Computed values

formula & system & method & remark & E(+1/0) − EV in terms of the 4H-SiC valence band edge [eV] \\
\hline
O added to a threefold-coordinated Si atom (bonded to three C) near the interface of SiO₂ with the polar surfaces of 4H-SiC & distance from interface 1 0.8 Å, within 4H-SiC, (0001) Si-face in contact with SiO₂ & HISS & one site in one model; a metastable level in HSE06; a lower structure may be missing; the passivant also bonds to other atoms; the defect moves or rebonds away from this site; the same calculation in HSE06 missed its lab check & 1.06 \\